CHNH$_{2}$(ads) → NH$_{2}$(ads) + CH(ads) on Al$_{3}$Ta(110) with Al termination by rev-vdW-DF2 (remark: not checked against measurements) -> Δ$_{r}$E for separately adsorbed species -1.07 eV
gaseous NbOCl, name: chlorooxoniobium by PBE0-D3(BJ)//ωB97X-D3(BJ) (remark: the singlet is spin-contaminated, so the true gap is probably about twice this) -> E(singlet) − E(triplet) 0.30 eV
decomposition of adsorbed CHCCHCHC to adsorbed CCHCHC and adsorbed CH on the Co(0001) surface by rev-vdW-DF2 (remark: this method missed its lab check) -> reaction barrier measured from the adsorbed reactant 1.11 eV
amorphous Al2O3 with 7.2 F per nm², C atom (bonded to H, N and C; one of 2 alike) of intact adsorbed pyridine, coverage 0.90 per nm² by PBEsol ΔSCF on r²SCAN+rVV10 geometries (remark: its lab check passed, but had no case like this; one small patch, and a learned potential made the glass; the surface is metastable, as it has a lower form) -> C 1s XPS binding energy referred to the vacuum level of the surface before adsorption and calibrated to a single measured peak 292.67 eV
polar orthorhombic (Pca21) ZrO2 with Co on 9.38% of the cation sites and compensating vacancies on 4.69% of the O sites, stress-free, one quasi-random Zr29Co3O61 cell by r²SCAN+rVV10 -> unit-cell volume per cation site 33.76 Å³, average polar distortion amplitude per anion, measured from the fluorite positions 0.205 angstrom, net spin magnetic moment of the simulation cell, parallel initial spins 9 μ_B
interstitial H near the interface of Si4O5N2 on Si(001), 2.4 Å into the Si from interface 1, bonded to 2 Si at charge +1, bonded to 1 Si at charge -1 by r2SCAN meta-GGA (remark: one site in one model; its depth differs with its charge; the same calculation in HSE06 missed its lab check) -> energy of the +1/-1 charge transition level above the valence-band maximum of silicon 0.60 eV
ZB InP, substitutional Fe on the In site, defect charge -1, spin magnetic moment 4 μ$_{B}$ by r2SCAN meta-GGA -> Fe displacement from the ideal lattice site 0.00 angstrom
gas-phase dissociation HfH(iPr)3⁻ → HfH(iPr)2 + iPr⁻ by ωB97M-V//ωB97X-D3(BJ) (remark: not checked against measurements; the ion is at best metastable) -> energy change on dissociation at 0 K 3.40 eV
loss of one O atom from adsorbed WO$_{2}$I to the surface, forming WOI* and O*, on Si-terminated WSi$_{2}$(112) in the tetragonal phase by harmonic transition-state theory on optB88-vdW//rev-vdW-DF2 (remark: the same calculation in rev-vdW-DF2 missed its lab check on barriers; the surface itself rearranges; the saddle has no imaginary mode on a rigid slab) -> base-10 logarithm of the per-site reverse rate constant in s⁻¹ at 300 °C and unit coverages 3.2
Σ5 (310)[001] symmetric tilt grain boundary in fluorite NiSi2 by RPBE (remark: not checked against measurements; the cut leaves faces that lie above the crystal's plain ones) -> separation energy 1.79 J m⁻²
β-Si3N4(0001) with 6.0 NH2 and 6.0 NH per nm², C atom (in C6H19HfN4; bonded to 3 H and C; one of 2 alike) of the adsorbed product of the step N-Hf(NEtMe)3* + N2H4 → N-Hf(NEtMe)2(NHNH2)* + HNEtMe (earlier: Hf(NEtMe)4 binds at N-H and loses NEtMe as HNEtMe), coverage 0.67 per nm² by PBEsol ΔSCF on r²SCAN+rVV10 geometries (remark: not checked against measurements; the product may have lower forms) -> C 1s XPS chemical shift with respect to C bonded to 3 H and one C in gaseous tetrakis(ethylmethylamido)hafnium -1.50 eV
fcc Cu(100) with one adsorbed S atom per cell, 102 Å² surface cell by r2SCAN meta-GGA (remark: not checked against measurements) -> k∥-conserving fraction of electron reflection 0.60, probability of electron reflection into another band 0.00
α-cristobalite SiO$_{2}$(101) terminated by 4.9 non-geminal single silanol groups per nm², reaction O-HfCl3* + N2H4 → O-HfCl2(NHNH2)* + HCl (co-reactant's ligand exchange; following O-H* + HfCl4 → O-HfCl3* + HCl; the grafted Hf is bonded to one O and one OH of the surface), surface supercell of 1.63 nm² by RPBE//r²SCAN+rVV10 (remark: r2SCAN+rVV10 missed its lab check on barriers; the saddle may be that of another motion) -> activation energy from the adsorbed state 1.13 eV, apparent activation energy (TS relative to the separated reactants) 0.43 eV, reverse activation barrier measured from the adsorbed final state 0.02 eV, E$_{a}$,overall incl. desorption (largest energy increase from any state to a later one) 1.13 eV
B–Tc pair (neutral atoms, isolated), state: lowest found, energy reference: free atoms by scalar-relativistic LDA (remark: not checked against measurements) -> two-body interaction energy at 0.125 Å separation 9908.9 eV, two-body interaction energy at 0.15 Å separation 7159.9 eV, two-body interaction energy at 0.2 Å separation 4197.3 eV, two-body interaction energy at 0.25 Å separation 2712.9 eV, two-body interaction energy at 0.3 Å separation 1809.2 eV, two-body interaction energy at 0.35 Å separation 1233.8 eV
α-AlF$_{3}$(11$\bar{2}$0) surface, reaction Al* + F* + H(Me2amd)(g) → Al(Me2amd)* + HF(g) (Me2amd = N,N'-dimethylacetamidinate) at a top Al atom (originally bonded to 5 F), cell area 1.39 nm² by HSE06-D3(BJ)//r²SCAN+rVV10 (remark: not checked against measurements) -> reaction energy of the ligand uptake step -0.90 eV
gas-phase dissociative electron attachment e⁻ + Al(NEt2) → Al⁻ + NEt2 by PBE0-D3(BJ)//ωB97X-D3(BJ) (remark: not checked against measurements) -> thermochemical threshold at 0 K 3.05 eV